Compound & Theory & Ta-S bond length to the leaving ligand in the reactant [angstrom] & Overall Wiberg-Mayer bond order between the leaving ligand and the rest of the complex & Compliance-based force constant of the bond that breaks [N/m] & Bader charge of the leaving ligand in the reactant [e] & Vertical electronic dissociation energy (unrelaxed fragments) [kJ/mol] \\
\hline
gas-phase reaction TaF4(SMe) → TaF4 + SMe & PBE0-D3(BJ) & 2.346 & 1.14 & 242 & -0.36 & 363 \\